compound  case  theory  remark  quadrupole coupling C_Q of ²H [MHz]  field-gradient asymmetry η
InGaZnO4 (amorphous, low density, 4.75 g/cm³)  H atom (of a hydroxyl; nearest O at 0.966 and 2.61 Å; its O has Ga at 1.97 Å (which has 4 O), In at 2.24 Å (5 O), Zn at 2.31 Å (5 O)) at interstitial H (charge +1; as a hydroxyl; nearest metals Ga at 2.4 Å, In at 2.6 Å, Zn at 2.8 Å, Ga at 3.2 Å and Zn at 3.3 Å)  LAK on r²SCAN geometries  such values missed their lab check, which had only other elements; a learned potential made the glass  0.307  0.07